Calculated properties

formula  case  functional  remark  result
bare CoSi2(111), ending in a Si-Co-Si trilayer  ordered monolayer of the carboxylic acid C5H10O2 (R-COOH → RCOO* + ½ H2, R = butyl), 4.1 molecules per nm², 2 per cell  rev-vdW-DF2  this kind of calculation missed its lab check; such changes were mostly too negative  ΔWF upon coating -2.56 eV
GeH4 on chlorinated rutile TiO2(110) (2.6 terminal Cl and 2.6 bridging Cl per nm²)  coverage 0.87 per nm², intact  RPBE-D3//r²SCAN+rVV10  not checked against measurements; depends on the slab's thickness; at best metastable, as a reacted form is lower in r2SCAN+rVV10  adsorption energy, defined as E(adsorbate/surface) − E(surface) − E(free adsorbate) -0.55 eV
otherwise clean Si0.75Ge0.25(001)-2×1  band of the Si-Cl stretch of Cl bonded to Si (one mode per cell) at the reacting site before the step Cl* + H* → HCl(g) (at neighbouring atoms of two dimers in one row (Si-Cl and Si-H)), 2.4 nm² cell  PBEsol  -  vibrational frequency in the harmonic approximation 495 cm-1
gaseous TaCl4(dmae)  name: tetrachloro(2-dimethylaminoethoxo)tantalum  G0W0@ωB97X-D3(BJ)//ωB97X-D3(BJ)  not checked against measurements  binding energy of occupied level 13, counted from the highest, with levels of like energy grouped 13.9 eV; binding energy of occupied level 14, counted from the highest, with levels of like energy grouped 13.9 eV; binding energy of occupied level 15, counted from the highest, with levels of like energy grouped 14.0 eV; binding energy of occupied level 16, counted from the highest, with levels of like energy grouped 15.0 eV; binding energy of occupied level 17, counted from the highest, with levels of like energy grouped 15.7 eV; binding energy of occupied level 18, counted from the highest, with levels of like energy grouped 16.4 eV
adsorbed RhCl(PF3)2 on Rh(100)  -  optB88-vdW//rev-vdW-DF2  the same calculation in rev-vdW-DF2 missed its lab check on binding energies; a bond is so stretched that an adsorbate may be little more than its pieces; some starts fell apart, so it may be short-lived  Gibbs adsorption energy within the harmonic approximation at 200 °C and 10 Pa -2.65 eV; Gibbs adsorption energy within the harmonic approximation at 300 °C and 10 Pa -2.38 eV; Gibbs adsorption energy within the harmonic approximation at 400 °C and 10 Pa -2.11 eV
low-density amorphous InGaZnO4 (5.53 g/cm³)  In atom (neighbours O at 2.05, 2.10, 2.15 and 2.20 Å; H at 2.01 Å; nearest metal Zn at 2.97 Å; 2.01 Å from the defect) at an O vacancy holding one H (charge 0; as H on metal; the missing O was bonded to 1 In and 2 Zn; nearest metals Zn at 1.5 Å, Zn at 2.2 Å, In at 2.3 Å, Ga at 3.0 Å and Zn at 3.4 Å)  HSE06 on r²SCAN geometries  a learned potential made the glass; it may ionize in a larger cell; this form is never the stable one in HSE06  s-projected atomic spin population (PAW sphere) 0.023 electrons; np↑ − np↓ within the atomic PAW sphere 0.024 electrons; nd↑ − nd↓ in the atom's PAW sphere 0.008 electrons
non-crystalline In–Ga–Zn oxide with [In]:[Ga]:[Zn] = 4:1:1  O atom (bonded to 3 In and 1 Zn; 3.14 Å from the defect) at interstitial H (charge +1; as a hydroxyl; nearest metals Ga at 2.3 Å, Ga at 2.6 Å, In at 2.7 Å, Zn at 3.2 Å and In at 3.2 Å)  HSE06 on r²SCAN geometries  such values missed their lab check; a learned potential made the glass  NQCC C_Q for ¹⁷O -3.20 MHz
Al1 N1  Ni at the Al position (NiAl), charge -1, 2 unpaired electrons, no free-carrier scattering, averaged over directions  r²SCAN + T-matrix and Boltzmann transport  this method missed its lab check on dopants that give free carriers; the defect's scattering is probably a little low; leaves out scattering by the defect's spin or reorientation  defect concentration for a 10% reduction in lattice thermal conductivity at room temperature 2.8e+18 cm^-3; defect concentration for a 50% reduction in lattice thermal conductivity at room temperature 5.2e+19 cm^-3